Calculated properties

crystal, case, theory, remark, result
amorphous InGaZnO4 of low density (4.75 g/cm³), "In atom (bonded to 6 O at 2.10 to 2.42 Å), defect-free, quenched sample 1", HSE06 on r²SCAN geometries, "such values missed their lab check, which had only other elements; a learned potential made the glass", quadrupole coupling C_Q of ¹¹⁵In 197 MHz
amorphous In-Ga-O with In:Ga = 3:1, "In atom (bonded to 5 O; 3.95 Å from the defect) at an O vacancy (charge 0; the missing O was bonded to 3 In; nearest metals In at 1.7 Å, In at 2.0 Å, In at 2.1 Å, In at 3.7 Å and In at 3.7 Å)", HSE06 on r²SCAN geometries, "such values missed their lab check, which had only other elements; a learned potential made the glass; the structure isn't a minimum in HSE06; it may ionize in a larger cell", quadrupole coupling C_Q of ¹¹⁵In 191 MHz
"In-Ga-Zn oxide (amorphous, 4:2:3 metal atomic ratio)", "In atom (bonded to 6 O; 3.75 Å from the defect) at interstitial H (charge -1; as a hydroxyl; nearest metals Ga at 2.4 Å, Zn at 2.6 Å, Zn at 2.8 Å, In at 2.9 Å and Ga at 3.0 Å)", HSE06 on r²SCAN geometries, "such values missed their lab check, which had only other elements; a learned potential made the glass; metals trap two of the electrons, and in HSE06 such forms are almost never as stable as charge +1", quadrupole coupling C_Q of ¹¹⁵In 161 MHz
"In-Ga-Zn oxide (amorphous, 4:1:1 metal atomic ratio)", "In atom (bonded to 5 O; 3.55 Å from the defect) at interstitial H (charge -1; as a hydroxyl; nearest metals Zn at 2.3 Å, In at 2.5 Å, In at 2.6 Å, In at 2.6 Å and In at 2.8 Å)", r2SCAN, "such values missed their lab check, which had only other elements; a learned potential made the glass; it may ionize in a larger cell; metals trap two of the electrons, and in HSE06 such forms are almost never as stable as charge +1", quadrupole coupling C_Q of ¹¹⁵In -226 MHz; field-gradient asymmetry η 0.88
amorphous In-Zn oxide (In:Zn = 1:1), "In atom (bonded to 6 O; to 5 O without the defect; 2.64 Å from the defect) at interstitial H (charge -1; as a hydroxyl; nearest metals Zn at 2.5 Å, Zn at 2.5 Å, Zn at 2.6 Å, In at 2.6 Å and In at 2.6 Å)", LAK on r²SCAN geometries, "such values missed their lab check, which had only other elements; a learned potential made the glass; metals trap two of the electrons, and in HSE06 such forms are almost never as stable as charge +1; the sign means little, as η is near 1", quadrupole coupling C_Q of ¹¹⁵In 80 MHz
amorphous In-Ga-O with In:Ga = 1:1, "In atom (bonded to 5 O; 2.65 Å from the defect) at interstitial H (charge +1; as a hydroxyl; nearest metals In at 2.7 Å, Ga at 2.7 Å, In at 2.7 Å, Ga at 2.8 Å and In at 2.9 Å)", LAK on r²SCAN geometries, "such values missed their lab check, which had only other elements; a learned potential made the glass; includes a lasting rearrangement of the glass; the sign means little, as η is near 1", quadrupole coupling C_Q of ¹¹⁵In 177 MHz
"In-Ga-Zn oxide (amorphous, 10:1:1 metal atomic ratio)", "In atom (bonded to 5 O; 3.69 Å from the defect) at an O vacancy (charge +2; the missing O was bonded to 3 In; nearest metals In at 1.9 Å, In at 2.2 Å, In at 2.6 Å, In at 3.5 Å and In at 3.7 Å)", HSE06 on r²SCAN geometries, "such values missed their lab check, which had only other elements; a learned potential made the glass; the structure isn't a minimum in HSE06; includes a lasting rearrangement of the glass", quadrupole coupling C_Q of ¹¹⁵In -232 MHz
"In-Ga-Zn oxide (amorphous, 1:3:2 metal atomic ratio)", "In atom (bonded to 5 O; 3.67 Å from the defect) at an O vacancy holding two H (charge 0; as two H on metals; the missing O was bonded to 2 Ga and 1 Zn; nearest metals Ga at 1.7 Å, Zn at 2.0 Å, Ga at 2.0 Å, Ga at 3.1 Å and In at 3.4 Å)", HSE06 on r²SCAN geometries, "such values missed their lab check, which had only other elements; a learned potential made the glass", quadrupole coupling C_Q of ¹¹⁵In 239 MHz
"In-Ga-Zn oxide (amorphous, 1:2:1 metal atomic ratio)", "In atom (neighbours O at 2.06, 2.09, 2.12, 2.17 and 2.37 Å; nearest metal Zn at 2.86 Å; 3.92 Å from the defect) at an O vacancy (charge +2; the missing O was bonded to 1 In and 2 Ga; nearest metals In at 1.8 Å, Ga at 1.9 Å, Ga at 2.2 Å, Ga at 3.5 Å and Zn at 3.7 Å)", HSE06 on r²SCAN geometries, "such values missed their lab check, which had only other elements; a learned potential made the glass; includes a lasting rearrangement of the glass", quadrupole coupling C_Q of ¹¹⁵In 247 MHz; field-gradient asymmetry η 0.37
amorphous In-Zn-O with In:Zn = 1:3, "In atom (bonded to 5 O; to 6 O without the defect; 2.69 Å from the defect) at an O vacancy (charge 0; the missing O was bonded to 2 In and 2 Zn; nearest metals In at 1.4 Å, Zn at 2.1 Å, In at 2.7 Å, Zn at 3.2 Å and Zn at 3.3 Å)", HSE06 on r²SCAN geometries, "such values missed their lab check, which had only other elements; a learned potential made the glass; includes a lasting rearrangement of the glass", quadrupole coupling C_Q of ¹¹⁵In -172 MHz
"In-Ga-Zn oxide (amorphous, 3:2:1 metal atomic ratio)", "In atom (bonded to 6 O at 2.07 to 2.41 Å), pristine, quenched model 2", r²SCAN with semicore states, "such values missed their lab check, which had only other elements; a learned potential made the glass", quadrupole coupling C_Q of ¹¹⁵In 293 MHz
"In-Ga-Zn oxide (amorphous, 1:3:6 metal atomic ratio)", "In atom (neighbours O at 2.06, 2.11, 2.27, 2.30 and 2.54 Å; H at 2.04 Å; nearest metal Ga at 3.21 Å; 1.82 Å from the defect) at an O vacancy holding one H (charge +1; as H on metal; the missing O was bonded to 2 In, 1 Ga and 1 Zn; nearest metals In at 1.8 Å, Zn at 2.2 Å, Ga at 2.2 Å, In at 2.5 Å and Zn at 3.4 Å)", LAK on r²SCAN geometries, "such values missed their lab check, which had only other elements; a learned potential made the glass; includes a lasting rearrangement of the glass", quadrupole coupling C_Q of ¹¹⁵In -292 MHz; field-gradient asymmetry η 0.47